{"formula": "amorphous InGaZnO4 with a low mass density of 5.53 g cm⁻³", "case": "Zn atom (bonded to 4 O; 3.16 Å from the defect) at an O vacancy (charge +2; the missing O was bonded to 1 Ga and 2 Zn; nearest metals Zn at 2.3 Å, Ga at 2.3 Å, Ga at 3.0 Å, Zn at 3.2 Å and Ga at 3.8 Å)", "xc": "HSE06 on r2SCAN geometries", "remark": "such values missed their lab check; a learned potential made the glass; includes a lasting rearrangement of the glass", "zinc-67 quadrupolar coupling C_Q [MHz]": 34.3}
{"formula": "a-In–Ga–Zn–O with cation ratio In:Ga:Zn = 2:2:1", "case": "Zn atom (bonded to 5 O; 3.62 Å from the defect) at interstitial H (charge +1; as a hydroxyl; nearest metals Ga at 2.5 Å, Zn at 2.6 Å, In at 2.8 Å, In at 2.8 Å and In at 3.0 Å)", "xc": "LAK on r2SCAN geometries", "remark": "such values missed their lab check; a learned potential made the glass", "zinc-67 quadrupolar coupling C_Q [MHz]": 18.2}
{"formula": "amorphous In-Ga-Zn oxide (In:Ga:Zn = 3:1:2)", "case": "Zn atom (bonded to 6 O at 2.07 to 2.43 Å), defect-free, quenched sample 6", "xc": "r2SCAN with semicore states", "remark": "such values missed their lab check; a learned potential made the glass", "zinc-67 quadrupolar coupling C_Q [MHz]": 17.5}
{"formula": "amorphous In-Zn oxide (In:Zn = 1:2)", "case": "Zn atom (bonded to 3 O; to 4 O without the defect; 1.74 Å from the defect) at an O vacancy (charge 0; the missing O was bonded to 1 In and 3 Zn; nearest metals In at 1.3 Å, Zn at 1.7 Å, Zn at 2.4 Å, Zn at 2.6 Å and Zn at 3.5 Å)", "xc": "HSE06 on r2SCAN geometries", "remark": "such values missed their lab check; a learned potential made the glass", "zinc-67 quadrupolar coupling C_Q [MHz]": -19.1}
{"formula": "a-In–Ga–Zn–O with cation ratio In:Ga:Zn = 1:3:6", "case": "Zn atom (bonded to 4 O at 1.94 to 2.06 Å), defect-free quenched configuration #2", "xc": "DFT (r2SCAN)", "remark": "such values missed their lab check; a learned potential made the glass", "zinc-67 quadrupolar coupling C_Q [MHz]": 30.3, "quadrupolar asymmetry": 0.29}
{"formula": "In-Zn-O in the amorphous phase (In:Zn at. ratio 1:3)", "case": "Zn atom (bonded to 3 O; to 5 O without the defect; 1.92 Å from the defect) at an O vacancy (charge 0; the missing O was bonded to 1 In and 3 Zn; nearest metals In at 1.7 Å, Zn at 1.8 Å, Zn at 1.9 Å, Zn at 2.3 Å and Zn at 3.4 Å)", "xc": "DFT (r2SCAN)", "remark": "such values missed their lab check; a learned potential made the glass", "zinc-67 quadrupolar coupling C_Q [MHz]": 12.2, "quadrupolar asymmetry": 0.15}
{"formula": "a-In–Ga–Zn–O with cation ratio In:Ga:Zn = 1:1:4", "case": "Zn atom (bonded to 5 O at 2.00 to 2.41 Å), defect-free quenched configuration #3", "xc": "HSE06 on r2SCAN geometries", "remark": "such values missed their lab check; a learned potential made the glass", "zinc-67 quadrupolar coupling C_Q [MHz]": 18.2}
{"formula": "In-Zn-O in the amorphous phase (In:Zn at. ratio 1:5)", "case": "Zn atom (neighbours O at 1.93, 1.94, 1.95 and 2.09 Å; nearest metal Zn at 2.68 Å; 3.91 Å from the defect) at interstitial H (charge +1; as a hydroxyl; nearest metals Zn at 2.4 Å, Zn at 2.5 Å, Zn at 2.6 Å, Zn at 2.6 Å and Zn at 2.7 Å)", "xc": "LAK on r2SCAN geometries", "remark": "such values missed their lab check; a learned potential made the glass; includes a lasting rearrangement of the glass", "zinc-67 quadrupolar coupling C_Q [MHz]": 17.1, "quadrupolar asymmetry": 0.41}
{"formula": "amorphous In-Ga-Zn oxide (In:Ga:Zn = 1:1:2)", "case": "Zn atom (bonded to 4 O; 3.95 Å from the defect) at an O vacancy (charge 0; the missing O was bonded to 2 Ga and 1 Zn; nearest metals Ga at 1.5 Å, Ga at 1.8 Å, Ga at 3.2 Å, Zn at 3.3 Å and Zn at 3.4 Å)", "xc": "HSE06 on r2SCAN geometries", "remark": "such values missed their lab check; a learned potential made the glass; includes a lasting rearrangement of the glass", "zinc-67 quadrupolar coupling C_Q [MHz]": -17.6}
{"formula": "a-In–Ga–Zn–O with cation ratio In:Ga:Zn = 2:1:2", "case": "Zn atom (bonded to 4 O and 1 H; to 4 O without the defect; 1.74 Å from the defect) at interstitial H (charge -1; as H on metal; nearest metals Zn at 1.7 Å, Zn at 1.7 Å, In at 2.7 Å, In at 3.2 Å and Zn at 3.4 Å)", "xc": "DFT (r2SCAN)", "remark": "such values missed their lab check; a learned potential made the glass; usually not the lowest form at this charge", "zinc-67 quadrupolar coupling C_Q [MHz]": 17.1, "quadrupolar asymmetry": 0.66}
{"formula": "Ga-Zn-O in the amorphous phase (Ga:Zn at. ratio 1:2)", "case": "Zn atom (bonded to 4 O at 1.94 to 2.02 Å) (the 2nd highest in coupling of 3 such), defect-free quenched configuration #2", "xc": "DFT (r2SCAN)", "remark": "such values missed their lab check; a learned potential made the glass", "zinc-67 quadrupolar coupling C_Q [MHz]": -5.9, "quadrupolar asymmetry": 0.11}
{"formula": "amorphous In-Ga-Zn oxide (In:Ga:Zn = 2:1:1)", "case": "Zn atom (bonded to 3 O; to 4 O without the defect; 2.71 Å from the defect) at interstitial H (charge -1; as a hydroxyl; nearest metals In at 2.5 Å, In at 2.7 Å, Zn at 2.7 Å, In at 2.8 Å and Ga at 3.0 Å)", "xc": "LAK on r2SCAN geometries", "remark": "such values missed their lab check; a learned potential made the glass; metals trap two of the electrons, and in HSE06 such forms are almost never as stable as charge +1; includes a lasting rearrangement of the glass", "zinc-67 quadrupolar coupling C_Q [MHz]": 47.0}
{"formula": "amorphous In-Ga-Zn oxide (In:Ga:Zn = 3:1:1)", "case": "Zn atom (bonded to 4 O; 3.74 Å from the defect) at an O vacancy holding one H (charge -1; as H on metal; the missing O was bonded to 3 In and 1 Ga; nearest metals Ga at 1.7 Å, In at 2.4 Å, In at 2.6 Å, In at 2.9 Å and In at 3.4 Å)", "xc": "LAK on r2SCAN geometries", "remark": "such values missed their lab check; a learned potential made the glass; it may ionize in a larger cell; metals trap two of the electrons, and in HSE06 such forms are almost never as stable as charge +1; includes a lasting rearrangement of the glass", "zinc-67 quadrupolar coupling C_Q [MHz]": 40.6}
{"formula": "a-In–Ga–Zn–O with cation ratio In:Ga:Zn = 1:2:1", "case": "Zn atom (bonded to 4 O; to 5 O without the defect; 2.51 Å from the defect) at an O vacancy holding one H (charge -1; as H on metal; the missing O was bonded to 1 In, 2 Ga and 1 Zn; nearest metals Ga at 1.8 Å, In at 2.0 Å, In at 2.2 Å, Zn at 2.5 Å and In at 3.2 Å)", "xc": "DFT (r2SCAN)", "remark": "such values missed their lab check; a learned potential made the glass; the structure isn't a minimum in HSE06; metals trap two of the electrons, and in HSE06 such forms are almost never as stable as charge +1", "zinc-67 quadrupolar coupling C_Q [MHz]": 20.8, "quadrupolar asymmetry": 0.46}
{"formula": "amorphous Ga-Zn oxide (Ga:Zn = 1:5)", "case": "Zn atom (bonded to 4 O; 2.86 Å from the defect) at an O vacancy holding two H (charge 0; as two H on metals; the missing O was bonded to 2 Ga and 1 Zn; nearest metals Ga at 1.7 Å, Zn at 1.9 Å, Ga at 2.9 Å, Zn at 3.4 Å and Zn at 3.6 Å)", "xc": "LAK on r2SCAN geometries", "remark": "such values missed their lab check; a learned potential made the glass; includes a lasting rearrangement of the glass", "zinc-67 quadrupolar coupling C_Q [MHz]": 19.0}
{"formula": "a-In–Ga–Zn–O with cation ratio In:Ga:Zn = 5:1:6", "case": "Zn atom (bonded to 4 O at 1.92 to 2.03 Å), defect-free quenched configuration #2", "xc": "DFT (r2SCAN)", "remark": "such values missed their lab check; a learned potential made the glass", "zinc-67 quadrupolar coupling C_Q [MHz]": 27.0, "quadrupolar asymmetry": 0.70}